r²SCAN run on ScTi2VO6 (R3), ordering with R3 symmetry, 62% of pairs unlike finished: electronic DOS in a window of about ±0.4 eV centered on the Fermi energy = 0.418 states/eV per atom, near-EF spin polarization = 26.44 %, largest local spin magnetic moment μ_spin = 2.367 μB, configurational energy relative to the ordered R3 structure containing 100% unlike pairs = -3.605 meV/atom
mBEEF run on EuHg (Pm-3m), input space group Pnma, No. 62 (remark: doubtful) finished: electronic DOS in a window of about ±0.4 eV centered on the Fermi energy = 1.993 states/eV per atom
r²SCAN run on TaGe2 (Pnma) finished: electronic DOS in a window of about ±0.4 eV centered on the Fermi energy = 0.431 states/eV per atom
DFT-LDA run on Sr3HfFe2O9 (P4/mmm) finished: electronic DOS in a window of about ±0.4 eV centered on the Fermi energy = 0.226 states/eV per atom, near-EF spin polarization = -36.21 %, largest local spin magnetic moment μ_spin = 2.755 μB
SG4 run on Cu2ZnSnS3Se (Cc) finished: electronic DOS in a window of about ±0.4 eV centered on the Fermi energy = 0.298 states/eV per atom
r²SCAN+D3(BJ) run on SnTaVS6 (P-31m) (remark: not the ground state) finished: electronic DOS in a window of about ±0.4 eV centered on the Fermi energy = 0.396 states/eV per atom, near-EF spin polarization = 66.28 %, largest local spin magnetic moment μ_spin = 1.302 μB
GGA-PBEsol run on Ti6C2O (P4_2/mnm) finished: electronic DOS in a window of about ±0.4 eV centered on the Fermi energy = 0.574 states/eV per atom, G_Hill = 120.1 GPa, aggregate Young's modulus Y (VRH) = 299.7 GPa, elastic stiffness coefficient c11 = 316.8 GPa, elastic stiffness coefficient c12 = 164.5 GPa, elastic stiffness coefficient c13 = 105.2 GPa
r²SCAN run on Zr2Ti4TaMoGe4 (I4mm) finished: electronic DOS in a window of about ±0.4 eV centered on the Fermi energy = 0.690 states/eV per atom, G_Hill = 63.13 GPa, aggregate Young's modulus Y (VRH) = 166.6 GPa, elastic stiffness coefficient c11 = 271.9 GPa, elastic stiffness coefficient c12 = 75.07 GPa, elastic stiffness coefficient c13 = 98.82 GPa
r²SCAN run on PtAsS (P213) finished: electronic DOS in a window of about ±0.4 eV centered on the Fermi energy = 0.455 states/eV per atom
vdW-DF2 run on MnPd5Ni6 (Pmm2) finished: electronic DOS in a window of about ±0.4 eV centered on the Fermi energy = 1.547 states/eV per atom, near-EF spin polarization = -32.75 %, largest local spin magnetic moment μ_spin = 3.175 μB
GGA-PBEsol run on Au5Ni4 (C2/m), no spin (remark: doubtful) finished: electronic DOS in a window of about ±0.4 eV centered on the Fermi energy = 1.612 states/eV per atom
GGA-PBEsol run on ordered Hf0.5Zr0.5N (C2/m), +1% biaxial strain parallel to (001) finished: electronic DOS in a window of about ±0.4 eV centered on the Fermi energy = 0.311 states/eV per atom, E_strained − E_unstrained = 3.413 meV/atom, average in-plane stress (tensile positive) = 4.911 GPa
r²SCAN run on Fe2PtNi9 (P4/mmm) finished: electronic DOS in a window of about ±0.4 eV centered on the Fermi energy = 0.796 states/eV per atom, near-EF spin polarization = -60.64 %, largest local spin magnetic moment μ_spin = 3.097 μB
HSE run on SnW3Se5Te3 (P3m1) finished: electronic DOS in a window of about ±0.4 eV centered on the Fermi energy = 0.329 states/eV per atom
MS2 run on MgZrIrCo (F-43m) finished: electronic DOS in a window of about ±0.4 eV centered on the Fermi energy = 0.374 states/eV per atom
GGA-PBEsol run on Ta2NbW5 (Fmmm) finished: electronic DOS in a window of about ±0.4 eV centered on the Fermi energy = 0.515 states/eV per atom
BEEF-vdW run on CoNiCl6 (R3m) (remark: doubtful: the average over energy may be far from the value at the Fermi level itself, and can even change the other way) finished: electronic DOS in a window of about ±0.4 eV centered on the Fermi energy = 0.545 states/eV per atom
rev-vdW-DF2 run on Sc5GaAs6 (P4/mmm) finished: electronic DOS in a window of about ±0.4 eV centered on the Fermi energy = 0.246 states/eV per atom
GGA-PBEsol run on In5Ga2NSb6 (R3m) finished: electronic DOS in a window of about ±0.4 eV centered on the Fermi energy = 0.152 states/eV per atom
r²SCAN run on Re3MoO12 (Pmmm) finished: electronic DOS in a window of about ±0.4 eV centered on the Fermi energy = 0.191 states/eV per atom
r²SCAN run on Pt3AgCu4In4 (P3m1) finished: electronic DOS in a window of about ±0.4 eV centered on the Fermi energy = 0.305 states/eV per atom
r²SCAN+rVV10 run on ordered Sb0.75As0.25Bi3 (R3m) (remark: doubtful) finished: electronic DOS in a window of about ±0.4 eV centered on the Fermi energy = 0.167 states/eV per atom
r²SCAN run on Ta3Nb2CrC6 (P3m1), uniaxially strained by -4.5% along [1-100] finished: electronic DOS in a window of about ±0.4 eV centered on the Fermi energy = 0.312 states/eV per atom, near-EF spin polarization = 3.59 %, largest local spin magnetic moment μ_spin = 2.105 μB
r²SCAN run on CdScPdNi (P4/nmm) finished: electronic DOS in a window of about ±0.4 eV centered on the Fermi energy = 0.432 states/eV per atom, energy relative to the ordered F-43m structure = 12.30 meV/atom
MS0 run on Sc5MnPd4 (P4/mmm), collinear AFM, moments changing sign from one (110) plane to the next finished: electronic DOS in a window of about ±0.4 eV centered on the Fermi energy = 0.654 states/eV per atom
vdW-DF-cx+SOC run on AlB2-type vanadium diboride, in the MnB2 lattice finished: electronic DOS in a window of about ±0.4 eV centered on the Fermi energy = 0.357 states/eV per atom
HSE run on Hf4MoGa (P4/mcc) finished: electronic DOS in a window of about ±0.4 eV centered on the Fermi energy = 0.708 states/eV per atom
HSE run on Ru2CuAl6 (C2/c) finished: electronic DOS in a window of about ±0.4 eV centered on the Fermi energy = 0.390 states/eV per atom
N12 run on BaCo2GaAs (Cmme), in the ferromagnetic phase finished: electronic DOS in a window of about ±0.4 eV centered on the Fermi energy = 0.720 states/eV per atom, near-EF spin polarization = 1.73 %, largest local spin magnetic moment μ_spin = 0.211 μB
DFT-LDA run on In2Ge2Te7 (C2/m) finished: electronic DOS in a window of about ±0.4 eV centered on the Fermi energy = 0.253 states/eV per atom
rev-vdW-DF2 run on Cu2CdSnTe4 (Aem2) finished: electronic DOS in a window of about ±0.4 eV centered on the Fermi energy = 0.328 states/eV per atom
r²SCAN run on manganese aluminum germanide (Pmmn), moments aligned in the same direction finished: electronic DOS in a window of about ±0.4 eV centered on the Fermi energy = 0.363 states/eV per atom, near-EF spin polarization = 31.70 %, largest local spin magnetic moment μ_spin = 2.599 μB [experiment: MnAlGe (Cu2Sb type, P4/nmm): ordered moment 1.7 μB (for Mn, M(I) site)]